At the rev-vdW-DF2 level, Rh(acac)3 adsorbed on Rh(111) precovered with 3.2 C2H5 per nm² (1.57 nm² cell, acac: acetylacetonate) shows a shortest C–Rh bond length between adsorbate and surface of 2.15 Å, a shortest O–Rh bond length between adsorbate and surface of 2.03 Å, a d_max(C-C) within the adsorbate of 1.52 Å, a maximum Rh–O bond distance in the adsorbate of 2.07 Å and a maximum C–O bond distance in the adsorbate of 1.41 Å.